Computed values

Crystal & Symmetry & Case & Theory & Remark & Substitution energy E$_{sub}$ [eV] \\
\hline
barium scandium telluride BaSc$_{2}$Te$_{4}$ & #63 & Cd on the Sc site, 1 in 8 & r²SCAN & - & 3.3 \\
Al2 As2 Cs2 O9 & #2 & P on the As site, 1 in 8 & r²SCAN & doubtful: the cell isn't fully relaxed & -4.0 \\